Calculated properties

## Ir₂Y₇Te₂ [Imm2], (010) in-plane biaxial strain of +0.5%
PET-OMAD-S (machine-learned potential) results
atomic volume: 26.1 Å3/atom

## Bi₂Cu₃KRb₂ [R3̄m]
r2SCAN+D3(BJ) results
remark: doubtful: it includes the strain energy of another functional's geometry
formation energy from the elements: -0.11 eV per atom

## ZnCo₂Sc₃ [P4/mmm], ferromagnetically ordered
HSE06 results
DOS within ~0.4 eV of EF: 0.422 states/eV per atom
spin polarisation near the Fermi level: 33.65 %
maximum local spin moment: 1.583 Bohr magnetons

## KPF6 [R-3], +1.8% shear strain between [0001] and [11-20]
r2SCAN results
remark: doubtful: the cell may not be fully relaxed
hole conductivity effective mass (directional harmonic mean): 6.374 m_e

## A15 IrTi₃ [Pm3̄n]
LDA results
DOS within ~0.2 eV of EF: 1.399 states/eV per atom

## ZnAu [P2₁/m]
HSE06 results
calculated band gap: 0.00 eV
experimental value: ZnAu (CsCl type, Pm-3m): band gap = 0 eV (a metal, no gap)

## hexagonal C40 TiSi₂
HISS results
DOS within ~0.2 eV of EF: 0.284 states/eV per atom

## B₇N₂P₂As₃ [Cm]
r2SCAN results
formation energy from the elements: -0.12 eV per atom

## 2H-NiSrO₃, pressurized to 6 GPa
GW (G0W0@HSE06) results
calculated band gap: 3.79 eV

## CuCoO₄ [I4₁md], pressurized to 4 GPa
r2SCAN results
atomic volume: 8.8 Å3/atom

## AlCuTi₂ [Pmmm], (001) in-plane biaxial strain of +3%
r2SCAN results
distance from Al to its farthest first-shell neighbor: 2.956 Å
εzz (z normal to the (001) plane): -1.966 %

## Sr₅SSe₄ [Immm]
PBEsol results
atomic volume: 29.1 Å3/atom

## CdSe [P4₂/mnm], ε_biax = +4.5% in the (100) plane, all other strains zero
r2SCAN results
avg. in-plane stress (+ = tension): 4.124 GPa

## MnCaO₂ [P4/mmm], constrained to the CaFeO₂ lattice
r2SCAN results
mean nearest-neighbour distance: 2.081 Å
mean Mn-site bond distance (CN = 4): 1.940 Å

## Co₂ZrP₂ [P3̄m1]
MACE-MPA-0 (machine-learned potential) results
lowest ω_opt(Γ) (< 0 if imaginary): 147.8 1/cm

## B₃AlSb₃As [Pmm2]
vdW-DF-cx results
DOS within ~0.2 eV of EF: 0.032 states/eV per atom